Computed values

Q: What does B3LYP-D4/C-PCM with 12 explicit outer waters give for [WO3(O2)]2− in water (roughly trigonal bipyramidal, singlet, ligand bound by 2 O; ligand, in any protonation state: peroxide)?
A: The average distance between W and the ligand's coordinating O is 2.005 Å, the average W–O(oxo) bond length is 1.785 Å, the number of solute–outer water hydrogen bonds with the solute as donor is 0.00 and the number of hydrogen bonds accepted from outer-sphere water molecules is 9.